DFT results

Hf2RhZn (P4/mmm) by hybrid DFT (HSE06) => theoretical bandgap energy 0.00 eV
Ta₂VC₂ (R-3m) by DFT (r2SCAN) => theoretical bandgap energy 0.00 eV